Simulation summary

Crystal, System, Theory, Remark, Result
GaCl2(OH) → GaCl2 + OH (gas phase), -, CCSD(T)//ωB97X-D3(BJ), not checked against measurements, BDE(0 K) 4.35 eV
As in place of one Si atom 3.3 Å below the Ni/Si-terminated NiSi(010) surface, axes b < a < c, BEEF-vdW on rescaled rev-vdW-DF2 geometries, the same calculation in rev-vdW-DF2 missed its lab check on pure metals, "As-on-Si defect formation energy E_f (chemical potentials: gas-phase AsH3 − 3/2 H2 for As, elemental solid for Si) 0.01 eV; seg. energy (ref. like site at depth 5.0 Å, negative favors this site) -0.01 eV"
isolated neutral S–Hf atom pair, "lowest electronic state found, relative to the separate atoms", scalar-relativistic PBE0, not checked against measurements, potential energy of interaction with the atoms 0.25 Å apart 10667.9 eV; potential energy of interaction with the atoms 0.3 Å apart 6775.7 eV; potential energy of interaction with the atoms 0.35 Å apart 4524.6 eV; potential energy of interaction with the atoms 0.4 Å apart 3137.4 eV; potential energy of interaction with the atoms 0.45 Å apart 2222.4 eV; potential energy of interaction with the atoms 0.5 Å apart 1593.1 eV
a-InGaZnO4 at a low density of 5.53 g/cm³, "O atom (bonded to 2 In and 1 Ga; 2.76 Å from the defect) at an O vacancy holding two H (charge 0; as two H on metals; the missing O was bonded to 3 In and 1 Ga; nearest metals Ga at 1.9 Å, In at 2.3 Å, In at 2.4 Å, In at 2.8 Å and In at 3.6 Å)", HSE06 on r²SCAN geometries, "such values missed their lab check; a learned potential made the glass; includes a lasting rearrangement of the glass; the sign means little, as η is near 1", ¹⁷O QCC (C_Q) 4.64 MHz
a-HfO2 with a surface OH coverage of 6.7 per nm², "reaction O-[C4H12NSi]* + HfCp2Cl2 → O-Hf(C5H5)2Cl* + [C4H12NSi]Cl (HfCp2Cl2 = dichlorobis(cyclopentadienyl)hafnium) at a full inhibitor layer of bis(dimethylamino)dimethylsilane (bound by SiMe2(NMe2)2 + H* → SiC4H12N* + C2H7N; 1.7 per nm²), 1.19 nm² cell", rev-vdW-DF2//r²SCAN+rVV10, "not checked against measurements; from a constrained structure, not a true saddle; one patch of a glass that a learned potential made", transition-state energy relative to the separated reactants 3.12 eV; activation energy from the adsorbed state 3.73 eV
amorphous In-Ga-Zn oxide (In:Ga:Zn = 2:1:1), "Zn atom (bonded to 6 O; to 4 O without the defect; 3.81 Å from the defect) at an O vacancy holding one H (charge +1; as H on metal; the missing O was bonded to 3 In and 1 Zn; nearest metals Zn at 1.9 Å, In at 2.2 Å, In at 2.4 Å, In at 2.6 Å and In at 3.5 Å)", r2SCAN, such values missed their lab check; a learned potential made the glass, ⁶⁷Zn NQCC (C_Q) 16.5 MHz; η (EFG) 0.83
third transition state in the aqueous oxidation of the Ge-Si bond of GeH2(SiH3)-SiH3 (a cluster model of SiGe) by H2O2 with NH3, "3 further explicit waters, etchant at 1 mol/L, its parts already together, multistep oxidation; at this point: Ge-O forms, O-O breaks and 2 H transfers", ωB97M-V/SMD//B3LYP-D4, the vibrations don't confirm a saddle, Wiberg bond index (WBI) for the Ge-Si bond to the departing group 0.13; partial charge on the central Ge from IAO population analysis -0.42 e; IAO charge on the leaving Si 0.95 e
amorphous phase of In-Ga-Zn-O with 3:2:1 cation stoichiometry, "Ga atom (bonded to 4 O; 2.88 Å from the defect) at an O vacancy holding two H (charge +2; as one H on metal and a hydroxyl; the missing O was bonded to 2 In and 1 Zn; nearest metals In at 1.9 Å, Zn at 2.3 Å, In at 2.6 Å, Ga at 2.9 Å and Ga at 3.3 Å)", r2SCAN, such values missed their lab check; a learned potential made the glass, C_Q(⁷¹Ga) -14.2 MHz; η (EFG) 0.40
GaN (P63mc) with S on 2.78% of the N sites (1.2×10²¹ cm⁻³), "periodic array of neutral dopants, at the undoped r2SCAN lattice, site symmetry 3m", r2SCAN, not checked against measurements, interatomic distance from S averaged over its first nearest neighbors (1NN) 2.245 Å; shortest bond length around S 2.239 Å; max. S NN distance 2.264 Å; off-site displacement of the sulfur atom 0.03 Å; mean nearest-neighbour distance at the substitution site in the pristine host 1.948 Å
Zr vacancy on Si-terminated C49 ZrSi2(021), ideal cut, r2SCAN, "not checked against measurements; its lowest form is Si vacancy plus Si on Zr's site; a lower path may exist; a lower form of the defect may exist; may not be converged with the cell's size; another, rearranged cut of this plane is lower; this ideal face wouldn't be stable in equilibrium; an unusually large prefactor, for which the harmonic approximation is untested", harmonic TST attempt frequency for the [100] hop 190000 THz
"Si(OEt)4 adsorbed on hydroxylated hexagonal La2O3(0001), with 10.0 OH per nm²", "coverage 0.83 per nm², intact", ωB97M-V//r²SCAN+rVV10, "not checked against measurements; one of several forms of this termination; the surface is metastable, as it has a lower form", adsorption energy (negative if bound) -1.66 eV
organosilicate glass (SiCOH) with CH3/Si = 2/3 (Si27C18O45H54 model), "reaction Si-CH3 + H2 → Si-H + CH4 of one molecule with one Si-CH3 bond, at one 1.84 Å bond picked for a low transition state, with the attacked Si bonded to 3 O and 1 C, and the leaving C to 3 H and 1 Si at angles of 110°, 111° and 112° to the bond, with the molecule beside it, before it reacts", r²SCAN+rVV10, the glass is a bond-switching model, net atomic charge on the attacked Si (Bader) 3.15 e; Bader charge on the leaving C atom -0.77 e; AIM charge on the attacking hydrogen atom from the reactant molecule -0.01 e; Bader charge on the transferred H atom 0.01 e